{"formula": "LaSiGeNbO8", "sg": "I-4m2", "xc": "PBEsol", "bulk elastic modulus [GPa]": 171}